DFT results

When conduction-band electrons in Pb4Zr3TiO12 (Cm, no. 8) is calculated with HSE06 + SOC, the peak τ-scaled power factor σS²/τ at 600 K under the constraint abs(S) ≥ 100 μV K⁻¹ is 19 ×10¹⁰ W/(m K² s).

We ran r²SCAN on Mg5In12Sn2 (C2/m) and found that its ΔE_hull is 88 meV per atom.

We ran r²SCAN with HSE06 band edges on a S atom occupying a Cl lattice site in KZn2(BO3)Cl2 (R32, no. 155) (in the growth limit that most favours this defect) and found that its formation energy at the VBM for charge state +3 is 0.25 eV, its formation energy at the VBM for charge state +2 is 0.20 eV and its formation energy at the VBM for charge state +1 is 0.67 eV.

When osmium-189 Mössbauer spectra of OsTe2Cl12 (P-1, no. 2) is calculated with r²SCAN+rVV10, the Os quadrupole coupling constant is 22.42 mm/s, the osmium electric field gradient (V_zz) is 31.5 ×10²¹ V/m² and the osmium electric field gradient (EFG) asymmetry parameter is 0.68.

When gold-197 Mössbauer spectra of Li2PdAuCd4 (P4/mmm, no. 123) is calculated with r²SCAN, the ΔE_Q(Au) is -0.05 mm/s.

When Gd2CoGe2 (C2/m, no. 12) is calculated with r²SCAN, the magnetic moment per atom is 2.74 Bohr magnetons per atom.

When LaCuOS (P4/nmm) is calculated with r²SCAN + SOC, the σ/τ (undoped, 900 K) is 5.5e-05 ×10¹⁸ per Ω m s.

We ran HSE on Mn on Sn's site in Cu2ZnSnSeS3 (P1) and found that its acceptor ionization energy (-/0) is 0.22 eV, its (-/0) CTL below the CBM is 0.93 eV, its (2-/-) CTL above the VBM is 0.73 eV and its (2-/-) CTL below the CBM is 0.43 eV.